DFT results

amorphous indium gallium zinc oxide with an atomic ratio of In:Ga:Zn = 2:1:3, O atom (of a hydroxyl; neighbours Ga at 2.02 Å (which has 6 O), Zn at 2.08 Å (4 O); H at 0.987 Å; 0.99 Å from the defect) at interstitial H (charge +1; as a hydroxyl; nearest metals Zn at 2.3 Å, Ga at 2.5 Å, Ga at 2.6 Å, In at 2.6 Å and In at 2.9 Å), 1 eV broadening, energy scale calibrated to ZnO's measured peak; r2SCAN with a full core hole (remark: such values missed their lab check; a learned potential made the glass); O K-edge onset energy (σ = 0.25 Mb) 533.54 eV; O K-edge absorption centroid position in the 528–548 eV window 539.20 eV; position of the 1st of 2 absorption peaks at the O K edge 537.1 eV; O K-edge absorption peak energy (2nd of 2 peaks) 540.6 eV
amorphous In-Zn-O with In:Zn = 1:2, O atom (neighbours Zn at 1.98 Å (which has 4 O), Zn at 2.10 Å (4 O), In at 2.11 Å (5 O), In at 2.15 Å (5 O)), defect-free, quenched sample 6, 1 eV broadening, energy scale calibrated to ZnO's measured peak; r2SCAN with half a core hole (remark: such values missed their lab check; a learned potential made the glass); O K-edge onset energy (σ = 0.25 Mb) 531.61 eV; O K-edge absorption centroid position in the 528–548 eV window 538.42 eV; position of the 1st of 2 absorption peaks at the O K edge 534.5 eV; O K-edge absorption peak energy (2nd of 2 peaks) 538.3 eV
a-InGaZnO$_4$ (cooling rate 270 K/ps), O atom (neighbours Zn at 1.98 Å (which has 4 O), Zn at 2.11 Å (3 O), In at 2.13 Å (6 O), In at 2.16 Å (5 O); 2.82 Å from the defect) at an O vacancy (charge 0; the missing O was bonded to 2 In and 1 Zn; nearest metals Zn at 1.7 Å, In at 1.8 Å, In at 2.3 Å, Ga at 3.2 Å and Ga at 3.2 Å), 1 eV broadening, energy scale calibrated to ZnO's measured peak; r2SCAN with half a core hole (remark: such values missed their lab check; a learned potential made the glass); O K-edge onset energy (σ = 0.25 Mb) 531.31 eV; O K-edge absorption centroid position in the 528–548 eV window 538.38 eV; position of the 1st of 2 absorption peaks at the O K edge 533.8 eV; O K-edge absorption peak energy (2nd of 2 peaks) 538.4 eV
amorphous indium gallium zinc oxide with an atomic ratio of In:Ga:Zn = 4:1:1, O atom (neighbours Ga at 1.89 Å (which has 5 O), In at 2.07 Å (5 O), In at 2.24 Å (5 O)), defect-free, quenched sample 5, 1 eV broadening, energy scale calibrated to ZnO's measured peak; r2SCAN with half a core hole (remark: such values missed their lab check; a learned potential made the glass); O K-edge onset energy (σ = 0.25 Mb) 531.13 eV; O K-edge absorption centroid position in the 528–548 eV window 538.51 eV; position of the 1st of 5 absorption peaks at the O K edge 533.2 eV; O K-edge absorption peak energy (2nd of 5 peaks) 534.4 eV; O K-edge absorption peak energy (3rd of 5 peaks) 537.5 eV; position of the 4th of 5 absorption peaks at the O K edge 539.7 eV
amorphous indium gallium zinc oxide with an atomic ratio of In:Ga:Zn = 2:1:1, O atom (neighbours Ga at 1.88 Å (which has 4 O), Zn at 1.98 Å (4 O), Zn at 2.15 Å (5 O), In at 2.23 Å (6 O)), defect-free, quenched sample 8, 1 eV broadening, energy scale calibrated to ZnO's measured peak; LAK with a full core hole on r2SCAN geometries (remark: such values missed their lab check; a learned potential made the glass); O K-edge onset energy (σ = 0.25 Mb) 532.20 eV; O K-edge absorption centroid position in the 528–548 eV window 538.69 eV; position of the 1st of 3 absorption peaks at the O K edge 534.4 eV; O K-edge absorption peak energy (2nd of 3 peaks) 538.7 eV; O K-edge absorption peak energy (3rd of 3 peaks) 541.7 eV
amorphous Ga-Zn-O with Ga:Zn = 1:1, O atom (of a hydroxyl; neighbours Zn at 2.05 Å (which has 4 O), Ga at 2.08 Å (5 O), Zn at 2.15 Å (4 O); H at 0.978 Å; 0.98 Å from the defect) at interstitial H (charge +1; as a hydroxyl; nearest metals Zn at 2.4 Å, Ga at 2.4 Å, Zn at 2.4 Å, Ga at 2.6 Å and Zn at 3.0 Å), 1 eV broadening, energy scale calibrated to ZnO's measured peak; r2SCAN with a full core hole (remark: such values missed their lab check; a learned potential made the glass); O K-edge onset energy (σ = 0.25 Mb) 534.01 eV; O K-edge absorption centroid position in the 528–548 eV window 539.16 eV; energy of the absorption maximum in the single-peaked O K-edge spectrum 536.5 eV
amorphous Ga-Zn oxide (Ga:Zn = 5:1), O atom (neighbours Ga at 1.82 Å (which has 4 O), Ga at 1.84 Å (4 O), Zn at 2.00 Å (4 O)), defect-free, quenched sample 7, 1 eV broadening, energy scale calibrated to ZnO's measured peak; r2SCAN with a full core hole (remark: such values missed their lab check; a learned potential made the glass); O K-edge onset energy (σ = 0.25 Mb) 532.86 eV; O K-edge absorption centroid position in the 528–548 eV window 538.63 eV; position of the 1st of 2 absorption peaks at the O K edge 535.2 eV; O K-edge absorption peak energy (2nd of 2 peaks) 539.2 eV
amorphous In-Zn oxide (In:Zn = 5:1), O atom (of a hydroxyl; neighbours In at 2.18 Å (which has 6 O), In at 2.19 Å (5 O), In at 2.32 Å (6 O); H at 0.983 Å; 0.98 Å from the defect) at interstitial H (charge +1; as a hydroxyl; nearest metals Zn at 2.3 Å, In at 2.4 Å, In at 2.4 Å, In at 2.6 Å and In at 3.7 Å), 1 eV broadening, energy scale calibrated to ZnO's measured peak; r2SCAN with half a core hole (remark: such values missed their lab check; a learned potential made the glass); O K-edge onset energy (σ = 0.25 Mb) 533.11 eV; O K-edge absorption centroid position in the 528–548 eV window 540.05 eV; position of the 1st of 2 absorption peaks at the O K edge 535.4 eV; O K-edge absorption peak energy (2nd of 2 peaks) 541.1 eV
amorphous In-Ga-Zn oxide (In:Ga:Zn = 1:1:4), O atom (neighbours Zn at 2.00 Å (which has 4 O), Zn at 2.00 Å (5 O), In at 2.08 Å (5 O), Ga at 2.15 Å (5 O)), defect-free, quenched sample 6, 1 eV broadening, energy scale calibrated to ZnO's measured peak; LAK with a full core hole on r2SCAN geometries (remark: such values missed their lab check; a learned potential made the glass); O K-edge onset energy (σ = 0.25 Mb) 531.66 eV; O K-edge absorption centroid position in the 528–548 eV window 538.69 eV; position of the 1st of 2 absorption peaks at the O K edge 533.7 eV; O K-edge absorption peak energy (2nd of 2 peaks) 539.2 eV
amorphous Ga-Zn-O with Ga:Zn = 1:2, O atom (neighbours Ga at 1.84 Å (which has 4 O), Zn at 1.89 Å (4 O), Ga at 1.90 Å (4 O); 2.04 Å from the defect) at an O vacancy (charge +2; the missing O was bonded to 1 Ga and 2 Zn; nearest metals Zn at 1.9 Å, Ga at 2.2 Å, Zn at 2.6 Å, Ga at 3.2 Å and Ga at 3.9 Å), 1 eV broadening, energy scale calibrated to ZnO's measured peak; r2SCAN with half a core hole (remark: such values missed their lab check; a learned potential made the glass; includes a lasting rearrangement of the glass); O K-edge onset energy (σ = 0.25 Mb) 532.60 eV; O K-edge absorption centroid position in the 528–548 eV window 539.02 eV; position of the 1st of 3 absorption peaks at the O K edge 535.5 eV; O K-edge absorption peak energy (2nd of 3 peaks) 537.6 eV; O K-edge absorption peak energy (3rd of 3 peaks) 546.7 eV
amorphous In-Ga oxide (In:Ga = 1:2), O atom (neighbours Ga at 1.84 Å (which has 4 O), Ga at 1.86 Å (4 O), Ga at 2.00 Å (5 O)), defect-free, quenched sample 5, 1 eV broadening, energy scale calibrated to ZnO's measured peak; r2SCAN with a full core hole (remark: such values missed their lab check; a learned potential made the glass); O K-edge onset energy (σ = 0.25 Mb) 532.23 eV; O K-edge absorption centroid position in the 528–548 eV window 539.23 eV; position of the 1st of 4 absorption peaks at the O K edge 533.9 eV; O K-edge absorption peak energy (2nd of 4 peaks) 535.6 eV; O K-edge absorption peak energy (3rd of 4 peaks) 540.5 eV; position of the 4th of 4 absorption peaks at the O K edge 546.8 eV
amorphous indium gallium zinc oxide with an atomic ratio of In:Ga:Zn = 3:2:1, O atom (neighbours In at 2.06 Å (which has 4 O), In at 2.21 Å (5 O), In at 2.21 Å (6 O), In at 2.37 Å (6 O); 2.76 Å from the defect) at an O vacancy (charge +2; the missing O was bonded to 4 In; nearest metals In at 2.2 Å, In at 2.4 Å, In at 2.5 Å, In at 2.5 Å and In at 3.0 Å), 1 eV broadening, energy scale calibrated to ZnO's measured peak; r2SCAN with a full core hole (remark: such values missed their lab check; a learned potential made the glass); O K-edge onset energy (σ = 0.25 Mb) 530.67 eV; O K-edge absorption centroid position in the 528–548 eV window 538.10 eV; position of the 1st of 3 absorption peaks at the O K edge 533.6 eV; O K-edge absorption peak energy (2nd of 3 peaks) 537.7 eV; O K-edge absorption peak energy (3rd of 3 peaks) 545.0 eV